interstitial C near the interface between nitrided SiO₂ and the polar faces of 4H-SiC, 5.5 Å into the amorphous SiO2 from interface 1, the Si face, (0001), of 4H-SiC against nitrided SiO2, bonded to 1 O + 1 Si at charge +2, bonded to 1 O + 2 Si at charge -1
functional: r2SCAN meta-GGA
remark: one site in one model; includes a wider rearrangement of the stack; the same calculation in HSE06 missed its lab check
effective correlation energy U_eff at charge state +1: -0.59 eV

vacant O site near the interface of orthorhombic-phase HfO₂(100) on amorphous SiO₂, 0.3 Å into orthorhombic HfO₂ from interface 1, site bonded to 2 Hf + 1 Si
functional: HSE06 hybrid DFT
remark: one site in one model; includes a wider rearrangement of the stack; this method missed its lab check
effective correlation energy U_eff at charge state +1: -1.82 eV
effective correlation energy U_eff at charge state 0: 2.18 eV